RbNaZrF6 [P312, trigonal] was studied in PET-MAD-S 1.6 (machine-learned potential) (remark: without LO-TO splitting), where its top zone-centre optical mode equals 558 cm-1.
Within r2SCAN+D3(BJ), IBr3 [P-1, triclinic] (under 2 GPa pressure) (remark: without LO-TO splitting) is found to have a top zone-centre optical mode of 231 cm-1.
Within SG4, CaMgZn2In [I-4m2] (remark: without LO-TO splitting) is found to have a top zone-centre optical mode of 240 cm-1.
V3Mn [P4/mmm, tetragonal] was studied in DFT-PBEsol (remark: without LO-TO splitting), where its top zone-centre optical mode equals 337 cm-1.
Sr2NbO4 [I4/mmm, tetragonal] (under 5 GPa pressure) was studied in MACE-MPA-0 (machine-learned potential) (remark: without LO-TO splitting), where its top zone-centre optical mode equals 616 cm-1.
Within WC, YCuTe2 [P-3m1, trigonal] (remark: without LO-TO splitting) is found to have a top zone-centre optical mode of 188 cm-1.
Within DFT-PBEsol, ordered In0.6Al0.4Sb0.4As0.6 [R3m, rhombohedral] (remark: without LO-TO splitting) is found to have a top zone-centre optical mode of 353 cm-1.
Within MACE-MPA-0 (machine-learned potential), pyrochlore Lu2V2O7 [Fd-3m, cubic] (remark: without LO-TO splitting) is found to have a top zone-centre optical mode of 644 cm-1.
Sc2Zr2FeRuCo2 [I4mm, tetragonal] was studied in DFT-PBEsol (remark: without LO-TO splitting), where its top zone-centre optical mode equals 307 cm-1.
Within DFT-HSE06, WTaRuNi [Pmmm, orthorhombic] (remark: without LO-TO splitting) is found to have a top zone-centre optical mode of 241 cm-1.
Ba4AsTe2I [I4/mmm, tetragonal] was studied in DFT-PBEsol (remark: without LO-TO splitting), where its top zone-centre optical mode equals 147 cm-1.
BaSrAuSb [F-43m] was studied in DFT-r2SCAN (remark: without LO-TO splitting), where its top zone-centre optical mode equals 104 cm-1.